Simulation summary

ordered PbGe0.5Si0.5O4 (space group Cmm2, No. 35) by DFT-PBEsol => average volume per atom 11 Å³ per atom
ordered CuCrP0.5As0.5 (space group P4mm, No. 99), [110]–[001] shear strain: +5.4% by DFT-PBEsol => DOS near EF (about ±0.2 eV) 0.493 states/eV per atom, spin polarization near the Fermi level -0.80 %, largest single-site spin moment (m_max) 2.348 μ_B, energy relative to the unstrained structure 6.111 meV/atom, tangential stress 2.777 GPa
B2 NiAl (space group Pm-3m), at 12 GPa by DFT-PBE => DOS near EF (about ±0.2 eV) 0.389 states/eV per atom, average electron speed at the Fermi level 7.613 10⁵ m/s
Si5C3 (space group Pm, No. 6), -1% uniaxial strain parallel to [100] by MEAM (force field) => average volume per atom 13 Å³ per atom
Na2H2SbCl (space group Pm, No. 6), at p = 3 GPa by PBE+SOC => calculated E_gap 0.4 eV
ordered Cd0.75Zn0.25S (space group Pm, No. 6), (001) plane strained biaxially by +1% by DFT-PBE => CBM effective mass 0.13 m0
NbCo2Pt (space group P4/mmm, No. 123) by DFT (LDA) => calculated E_gap 0.0 eV
GeNi2O4 (space group Fd-3m) by revTPSS => net magnetization 0.6 μB/atom
ZrTiMn (space group Imma, No. 74) by DFT-PBEsol => DOS near EF (about ±0.2 eV) 0.941 states/eV per atom
Rb2PbCdBr6 (space group P4/mmm, No. 123), at p = 1.5 GPa by TPSS => calculated E_gap 0.7 eV
NbAlB4 (space group Pmmm, No. 47) by DFT-PBE => formation enthalpy -0.3 eV atom⁻¹
SrCaTi2O6 (space group I-42m) by DFT-PBEsol => formation enthalpy -3.3 eV atom⁻¹
ScBN2 (space group P-3m1, No. 164) by DFT-PBEsol => formation enthalpy -0.4 eV atom⁻¹
Mg2CdZn2Te5 (space group Imm2) by DFT-r2SCAN => volumetric mass density 4.838 g/cm^3, mean NN distance 2.732 Å, lattice constant a 4.472 Å, lattice parameter b 4.477 Å, length of lattice vector c 31.88 Å, average distance from the Te site to its 4 nearest neighbors 2.748 Å
Nb2Zr3N5 (space group R-3m) by DFT-PBEsol (remark: doubtful: it includes the strain energy of another functional's geometry) => formation enthalpy -1.9 eV atom⁻¹
GeTaVS6, two-dimensional structure, uniaxially strained in-plane by +1.5%, normal to a shortest lattice vector by DFT (LDA) => calculated minimum direct band gap 0.335 eV